Calculated properties

| Crystal | Space group | System | Method | Remark | Specific surface energy [J/m²] |
|---|---|---|---|---|---|
| RuNi3Cu2 | P3m1, #156 | (11-20) surface plane, 7.6 Å thick layer | BEEF-vdW | doubtful: it includes the strain energy of another functional's geometry | 2.03 |
| Y2Rh2Zn | C2/c, #15 | (010) surface plane, 5.3 Å thick layer | MACE-MPA-0 (machine-learned potential) | - | 1.14 |
| BaMn2C2 | I4/mmm, #139 | (101) surface plane, 10.2 Å thick layer | r2SCAN meta-GGA | doubtful: it includes the strain energy of another functional's geometry | 1.55 |
| La2WMoC3 | Cm, #8 | (010) surface plane, 8.5 Å thick layer | r2SCAN meta-GGA | - | 1.64 |
| Ba2MgF6 | P-3m1, #164 | (10-10) surface plane, 9.9 Å thick layer | r2SCAN+SOC | doubtful: it includes the strain energy of another functional's geometry | 0.70 |
| V3Ru4Zn | R-3m, #166 | (11-20) surface plane, 6.3 Å thick layer | HSE06 hybrid DFT | doubtful: it includes the strain energy of another functional's geometry | 2.78 |
| In5P2Sb3 | Immm, #71 | (010) surface plane, 5.8 Å thick layer | r2SCAN+SOC | doubtful: it includes the strain energy of another functional's geometry | 0.31 |
| Pt4Cu5 | I4/mmm, #139 | (001) surface plane, 3.8 Å thick layer | r2SCAN meta-GGA | - | 1.99 |
| YTiNbIr2 | I-4m2, #119 | (100) surface plane, 6.5 Å thick layer | rev-vdW-DF2 | doubtful: it includes the strain energy of another functional's geometry | 2.13 |
| Ag2SnTiS4 | Pmn2_1, #31 | (010) surface plane, 13.1 Å thick layer | r2SCAN+D3(BJ) | - | 0.32 |
| Al5S8 | F-43m, #216 | (001) surface plane, 14.7 Å thick layer | DFT (PBEsol) | - | 0.21 |
| WSi2C3 | Imm2, #44 | (010) surface plane, 19.1 Å thick layer | r2SCAN meta-GGA | - | 1.42 |